First-principles data

An O atom (neighbours Ga at 1.83 Å (which has 4 O), Zn at 1.85 Å (3 O), Zn at 2.01 Å (4 O); 2.59 Å from the defect) at an O vacancy (charge 0; the missing O was bonded to 2 Ga and 1 Zn; nearest metals Ga at 1.5 Å, Ga at 1.6 Å, Zn at 2.4 Å, Ga at 3.3 Å and Zn at 3.5 Å) in amorphous phase of In-Ga-Zn-O with 1:3:6 cation stoichiometry (1 eV broadening, energy scale calibrated to ZnO's measured peak) was studied in r2SCAN with a full core hole (remark: such values missed their lab check; a learned potential made the glass), where its oxygen K-edge photoabsorption onset (defined by σ reaching 0.25 Mb) equals 531.92 eV, its centroid energy of the O K-edge absorption spectrum between 528 and 548 eV equals 538.80 eV, its position of the 1st of 3 absorption peaks at the O K edge equals 534.7 eV, its O K-edge absorption peak energy (2nd of 3 peaks) equals 537.9 eV and its oxygen K-edge NEXAFS peak position (3rd peak out of 3) equals 543.8 eV.
Within r2SCAN+rVV10, one N2 molecule in glassy MgAl2O4 (remark: not checked against measurements; a learned potential made the glass; in some cells the gas is partly an ion, which semilocal DFT favours) is found to have a solution energy E_sol at the lowest-energy site (gas-phase reference, negative = bound, median over 5 simulation cells) of 0.91 eV and a dissolution energy at the most favorable site including zero-point energy (referenced to the free gas, negative for binding, median across 5 cells) of 0.98 eV.
The reaction H* + H* → H2(g) (recombinative desorption) at two top atoms that face each other across a trough (Al-H and As-H) on otherwise clean AlAs(110) (1.36 nm² cell) was studied in r2SCAN+rVV10 (remark: this method missed its lab check on barriers), where its barrier height ΔE‡ equals 0.58 eV and its back-reaction barrier from the surface-bound products equals 0.86 eV.
Within RPBE, isolated W_ad on Al(111) (biaxial tension, ε = 3%) (remark: the same calculation in r2SCAN+rVV10 missed its lab check on metal adatoms; functionals disagree on its spin) is found to have a ΔE_ads from the free atom (negative = exothermic) of -4.256 eV.
An ordered monolayer of the phosphonic acid C4H11O3P (R-PO(OH)2 → RPO3H* + H*, R = butyl, H* on a surface anion) on bare rutile TiO2(110) (5.23 molecules per nm², 2 per cell) was studied in rev-vdW-DF2 (remark: this kind of calculation missed its lab check; sensitive to the slab's thickness; such tilts were far too large; not every molecule is bonded to the surface; protons moved, so the layer isn't quite the equation's product), where its average tail tilt angle from the surface normal equals 22 degrees.
the surface step HfNF2* + H* → HfNF* + HF* on the Hf/N-terminated (100) face of HfN was studied in rev-vdW-DF2 (remark: this method missed its lab check; freeing the products takes more than this barrier; the path's real top is probably higher; a lower minimum lies just before the saddle; only an estimate, as no saddle converged; a reactant or product has no intact minimum), where its activation energy relative to the separately adsorbed reactants equals 2.58 eV.
the AlH3I* → AlH2I* + H* step on the (101) face of Al/Cu-terminated θ-CuAl2 was studied in RPBE//rev-vdW-DF2 (remark: this method puts whole depositions too far uphill), where its ΔEr (each adsorbed species calculated separately) equals -0.45 eV.
Within harmonic transition-state theory on optB88-vdW//rev-vdW-DF2, the dissociation step *Rh(CH2CHCH)(CO)2 → *Rh(CO)2 + *CH2CHCH on the (100) facet of Rh (remark: the same calculation in rev-vdW-DF2 missed its lab check on barriers) is found to have a log10 of the forward rate coefficient in s⁻¹ at 200 °C of 10.9, a log10 of the forward rate coefficient in s⁻¹ at 300 °C of 11.3, a log10 of the forward rate coefficient in s⁻¹ at 400 °C of 11.6 and a log10 of the reverse rate constant in s⁻¹ at 300 °C, per site at unit coverages of 9.1.
A pair made of gallium at a substitutional site and the chromium interstitial in diamond cubic Si in Fd-3m (charge 0, spin 5/2, about C3v symmetry, nucleus: Si with 4 Si at 2.32 to 2.42 Å and 1 Cr at 2.50 Å, 2.5 Å from the atom with the most spin, mean of 3 alike) was studied in HSE06 (remark: the isotropic part lacks core polarization), where its ²⁹Si A-tensor principal component of least magnitude equals 8.15 MHz, its intermediate-magnitude principal value of the ²⁹Si hyperfine tensor equals 8.68 MHz and its ²⁹Si principal hyperfine coupling constant of largest magnitude equals 10.3 MHz.
the reaction Ru(cymene)(tmm)* → Ru(CH2C(CH)CH2)(cymene)* + H* on Ru(0001) precovered with 3.8 NH per nm² (1.59 nm² cell, cymene: p-cymene, tmm: trimethylenemethane) was studied in r2SCAN+rVV10//rev-vdW-DF2 (remark: the same calculation in rev-vdW-DF2 missed its lab check on clean surfaces' barriers; any barrier to entering the layer is left out), where its energy of the activated complex relative to the reactant in the gas phase equals -0.76 eV.
the encounter complex in the gas-phase protolytic reaction of Nb(CH3O)Cl4 with CH3OH yielding Nb(CH3O)2Cl3 and HCl (singlet) was studied in ωB97M-V//ωB97X-D3(BJ) (remark: not checked against measurements), where its enthalpy at 298 K with respect to the infinitely separated reactants equals -87.1 kJ/mol.
Within HSE06-D3(BJ)//r2SCAN+rVV10, the reaction O-H* + InCp → O-In* + CpH (first ligand exchange) on (-111) surface of monoclinic HfO2, hydroxylated with 2.3 terminal and 2.3 bridging OH per nm² (1.31 nm² cell) (remark: not checked against measurements) is found to have an energy of adsorption of the unreacted species (exothermic taken as negative) of -0.93 eV and an energy of reaction ΔEr at the most favourable site studied (reactants and products both separated) of -0.17 eV.
An O atom (bonded to 1 In, 2 Ga and 1 Zn; to 1 In, 1 Ga and 1 Zn without the defect; 3.75 Å from the defect) at interstitial H (charge -1; as a hydroxyl; nearest metals Ga at 2.6 Å, Ga at 2.6 Å, Ga at 2.8 Å, Ga at 3.4 Å and Zn at 3.4 Å) in amorphous phase of In-Ga-Zn-O with 2:3:1 cation stoichiometry was studied in HSE06 on r2SCAN geometries (remark: such values missed their lab check; a learned potential made the glass; it may ionize in a larger cell; metals trap two of the electrons, and in HSE06 such forms are almost never as stable as charge +1; the sign means little, as η is near 1), where its ¹⁷O NMR quadrupolar coupling parameter C_Q equals -3.14 MHz.
Within PBEsol, the band of the Si-O stretch of O bonded to Hf and Si (the lower in wavenumber of 2 such; 3 modes per cell) at the reacting site after the step O-H* + (O)2Hf(NEtMe)2* → (O)3Hf(NEtMe)* + HNEtMe (earlier: Hf(NEtMe)4 binds at O-H and loses NEtMe as HNEtMe, then the grafted group loses NEtMe as HNEtMe to another O-H) on amorphous SiO2 with 4.1 OH per nm² (1.5 nm² cell) (remark: such values missed their lab check in r2SCAN+rVV10; one small patch, and a learned potential made the glass; the product may have lower forms) is found to have an intensity-weighted average harmonic wavenumber of 932 1/cm.
Within r2SCAN-D4//ωB97X-D3(BJ), the gas-phase ligand exchange HfH3(CH3O) + AlH3 → HfH4 + AlH2(CH3O) (remark: not checked against measurements) is found to have an enthalpy change from reactants to products at 298 K of 88.2 kJ/mol.
the Ia-3 phase of In2O3 in which sulfur substitutes for 4.17% of the oxygen atoms (1.9×10²¹ dopants per cm³) (periodic array of neutral dopants, at the undoped r2SCAN lattice, no spin-orbit coupling) was studied in HSE06 on r2SCAN geometries (remark: not checked against measurements), where its theoretical centre of gravity of the impurity band in the band gap above the top of the valence band equals 0.27 eV, its theoretical minimum energy E_min of the impurity-derived gap states (vs. VBM) equals 0.01 eV, its theoretical top of the impurity band in the band gap, measured from the valence band maximum equals 0.52 eV, its occupied fraction of the impurity-derived gap states equals 100 %, its fraction of the in-gap impurity band localized on S equals 25 % and its total projected weight of the in-gap impurity states on S's neighbors equals 8 %.
Within HSE06, a pair made of chlorine at the oxygen position and gallium at the aluminum position in corundum (Al2O3) (charge 0, spin 1/2, about C1 symmetry, nucleus: Al with 5 O at 1.78 to 2.00 Å and 1 Cl at 2.13 Å, 4.18 Å from the atom with the most spin) (remark: this charge is never the stable one; the isotropic part lacks core polarization) is found to have a ²⁷Al Fermi contact coupling A_iso of 11.8 MHz and a ²⁷Al dipolar hyperfine coupling b (A∥ = a_iso + 2b) of 0.66 MHz.
Within transition-state theory on PBEsol with r2SCAN+rVV10's prefactor, Sb/Ir(111) (single adatom, B step, triangular microfacet) (remark: the same calculation in r2SCAN+rVV10 missed its lab check on barriers) is found to have a ledge-diffusion hop rate per path along the step bottom at 25 °C of 3.2 s⁻¹, a ledge-diffusion hop rate per path along the step bottom at 100 °C of 710 s⁻¹, a ledge-diffusion hop rate per path along the step bottom at 250 °C of 330000 s⁻¹ and a ledge-diffusion hop rate per path along the step bottom at 400 °C of 1e+07 s⁻¹.
a 2-atom Co cluster on the bare IrO2(110) surface (unreacted with the surface) was studied in RPBE (remark: the same calculation in r2SCAN+rVV10 missed its lab check; the thin slab distorts), where its flat-lying to heaped or upright conversion energy equals 1.87 eV.
Within DD-PBE0 on HSE06 geometries, a pair made of hafnium at the aluminum position and titanium at the aluminum position in wurtzite AlN (charge 0, spin 1, about C1 symmetry, nucleus: Ti with 4 N at 1.99 to 2.11 Å, part of the defect and with the most spin) (remark: transition-metal guests' couplings missed their lab check; the orbital term is left out, and may be large) is found to have a ⁴⁷Ti anisotropic hyperfine coupling b (A∥ = a + 2b) of -7.54 MHz.
A Ga dangling bond (backed by three As) with added F (charge 0; 0.6 Å into the In0.5Ga0.5As from the interface; nearest its centre are F at 1.0 Å, Ga at 1.0 Å and As at 2.5 Å) in a stack of Al2O3/In0.5Ga0.5As(110) was studied in PBEsol on HSE06 geometries (remark: atoms' shifts narrowly missed their lab check; one small model of the interface; the alloy is an ordered stand-in), where its initial-state shift in the 2p binding energy of one gallium atom caused by the defect centered 1.0 Å away equals 0.49 eV, its initial-state shift in the 3d binding energy of one arsenic atom caused by the defect centered 2.5 Å away equals 0.04 eV, its initial-state shift in the 2p binding energy of one aluminum atom caused by the defect centered 2.7 Å away equals -0.15 eV, its initial-state shift in the 3d binding energy of one arsenic atom caused by the defect centered 2.9 Å away equals 0.18 eV, its initial-state shift in the 3d binding energy of one arsenic atom caused by the defect centered 3.0 Å away equals 0.13 eV and its initial-state shift in the 1s binding energy of one oxygen atom caused by the defect centered 3.2 Å away equals -0.22 eV.
An O atom (bonded to 4 In; 2.38 Å from the defect) at an O vacancy holding one H (charge +1; as H on metal; the missing O was bonded to 3 In; nearest metals In at 1.9 Å, In at 2.1 Å, In at 2.3 Å, In at 3.1 Å and Ga at 3.3 Å) in amorphous phase of In-Ga-Zn-O with 2:1:1 cation stoichiometry was studied in HSE06 on r2SCAN geometries (remark: such values missed their lab check; a learned potential made the glass), where its ¹⁷O NMR quadrupolar coupling parameter C_Q equals -1.53 MHz.
the third intermediate in the aqueous cleavage of the Si-O bond of Si(OH)F2-OSiH3 (a cluster model of SiO2) by water (1 further explicit water, in pure water, associative path; at this point: adduct) was studied in B3LYP-D4/C-PCM, where its distance between the central Si and the leaving O equals 1.897 Å.
N on O's site next to P on Si's site in HfSiO4 in I41/amd (charge +1, spin 1/2, about Cs symmetry, nucleus: O with 1 P at 1.54 Å and 2 Hf at 2.18 to 2.42 Å, 2.42 Å from the atom with the most spin) was studied in r2SCAN on HSE06 geometries (remark: in a test radical the isotropic part was over 25% off the all-electron value), where its isotropic ¹⁷O hyperfine constant A_iso equals -0.17 MHz and its A_dip(¹⁷O) (A∥ = A_iso + 2A_dip) equals -3.99 MHz.
Within LAK on r2SCAN geometries, a Zn atom (bonded to 4 O; 2.97 Å from the defect) at an O vacancy with one H 4.6 Å away (charge -1; as H on metal; the missing O was bonded to 3 In and 1 Zn; the metals nearest to the vacant site are In at 1.7 Å, In at 2.3 Å, In at 2.5 Å, In at 2.5 Å and Zn at 3.5 Å) in amorphous In-Zn oxide (In:Zn = 1:1) (remark: such values missed their lab check; a learned potential made the glass; it may ionize in a larger cell; metals trap two of the electrons, and in HSE06 such forms are almost never as stable as charge +1; the sign means little, as η is near 1) is found to have a nuclear quadrupole coupling constant C_Q of ⁶⁷Zn of 15.7 MHz.
The etch step (*N)2(*NH)SiF + F2(g) → (*N)2SiF2···*NHF (F2 adding across the Si-N back bond (to *NH)) on Si3N4 (amorphous, surface F: 4.3 nm⁻², surface NH: 4.3 nm⁻²) (at the Si that starts bonded to F at 1.59, N at 1.69, N at 1.80 and N at 1.84 Å, 1.16 nm² cell) was studied in r2SCAN+rVV10 (remark: not checked against measurements; its edge-sharing tetrahedra may be unusually reactive; one patch of a glass that a learned potential made; one site of one small amorphous model; other bonds change too; the surface is metastable, as it has a lower form), where its energy change on forming the product from the separated reactants equals -5.16 eV.
A Si atom (in H8NSi3; bonded to 3 H and N; one of 2 alike) of reacted trisilylamine (split into ClH8NSi3 (with Cl from the slab, with no bond to the surface) and H (on Ge)) on Si0.5Ge0.5(100)-(2×1), with one Cl on each dimer atom (coverage 0.82 per nm²) was studied in PBEsol ΔSCF on r2SCAN+rVV10 geometries (remark: not checked against measurements; one random arrangement of the alloy; other products may be lower), where its Si 2p3/2 XPS chemical shift vs. the Si atom bonded to 3 H and N in the free SiH3(NSi2H6) molecule equals -0.91 eV.
the gas-phase dissociation Si(OMe)3(dmp) → Si(OMe)2(dmp) + OCH3 (dmp: 3-dimethylaminopropyl) was studied in PBE0-D3(BJ)//ωB97X-D3(BJ) (remark: not checked against measurements), where its 0 K bond dissociation energy equals 4.78 eV.
Within r2SCAN+rVV10, one triplet O2 molecule in glassy ZrO2 (at one cell's lowest site, centred 1.36 Å from the nearest atom of the undisturbed glass, closest contact O to Zr 2.32 Å, at rest) (remark: a learned potential made the glass; bonds of the glass change; the search can miss sites where the gas takes an electron or reacts; the gas is partly an ion, which semilocal DFT favours; some of the gas's spin passes to the glass) is found to have a net Bader charge on the molecule of -0.83 e, a molecular spin moment ratio μ_mol/μ_free of 0.47, a separation of the bonded atoms in the molecule of 1.334 Å, a max. glass-atom displacement of 1.72 Å, a strain energy of the glass network of 3.00 eV and a locked-in strain energy following removal of the guest species of 0.16 eV.
Within RPBE//rev-vdW-DF2, Ta(CH3)3Cl2 adsorbed on Si-terminated TaSi2(10-12) precovered with 3.9 N(CH3)2 per nm² (1.53 nm² cell) (remark: the same calculation in rev-vdW-DF2 missed its lab check on clean surfaces; it binds differently on the clean surface) is found to have a shift in adsorption energy vs. the clean surface (positive if weaker) of -0.45 eV.
The iodine interstitial in TiC in Fm-3m (most stable site, I takes a site of C and pushes that atom out, I next to 6 Ti and 13 C, host C displaced off the lattice sites, I taken from HI with release of H2) was studied in r2SCAN (remark: not checked against measurements; the small cell strains the interstitial, raising its energy), where its dissolution energy neglecting zero-point vibrations equals 9.83 eV and its E_sol (with ZPE) equals 9.86 eV.
Within ωB97X-D3(BJ), the encounter complex in the gas-phase protolytic reaction of RhF6 with PH3 yielding Rh(PH2)F5 and HF (quartet) is found to have an entropy with respect to the infinitely separated reactants (298 K, 1 bar) of -114.3 J/(mol K), a bond length d_F–P of the additional bond between the two reacting species of 2.06 Å, a MBO of the extra F–P bond between the two reactants of 0.39, a Hirshfeld charge of the first reactant fragment of -0.53 e and an excess of spin-up over spin-down electrons on the first reactant's atoms of 2.12.